Calculated properties

r²SCAN predicts that F3Li3MoO3 (space group No. 146) (-2% biaxial strain in the (0001) plane) has a (0001) out-of-plane strain of 1.042 %.
GGA-PBEsol gives AuCa2Ni2 (space group No. 71) an average DOS within approximately ±0.2 eV of the Fermi level of 0.510 states/eV per atom, a polycrystalline shear modulus in the Voigt-Reuss-Hill approximation of 32.61 GPa, an E_VRH of 86.07 GPa, a Drude plasma energy ħω_p averaged over directions of 3.825 eV, an orientation-averaged ρλ product of 16.75 10⁻¹⁶ Ω m² and a Poisson's ratio νH in the Hill approximation of 0.320.
HSE gives MnPt2Ta (space group No. 69) a total magnetic moment per atom of 0.87 μB per atom.
r²SCAN predicts that C2LiS2 (space group No. 12) has a volume per atom of 18.6 Å3/atom.